{"compound": "bare Ru(0001) surface relative to the AlN(0001) surface with NH2 on three quarters of its outermost Al atoms and NH3 on the remainder", "system": "initial uptake of (benzene)(1,3-cyclohexadiene)ruthenium with no inhibitor, precursor partial pressure 10 Pa", "method": "transition-state theory on r2SCAN+rVV10 (no better than guessing on published processes)", "remark": "this method missed its lab check on sticking probabilities; first steps on ideal surfaces, not a film's selectivity; this approach missed its lab check on selectivity; uptake on AlN may be too low; uptake on Ru(0001) may be too high", "log10 of the uptake selectivity for Ru(0001) over AlN (ratio of rates) at 250 °C": 23.0, "log10 of the uptake selectivity for Ru(0001) over AlN (ratio of rates) at 350 °C": 19.7}